Computed values

NaScS₂ in #160 | LAK (remark: doubtful: it includes the strain energy of another functional's geometry) | energy of formation -2.01 eV/atom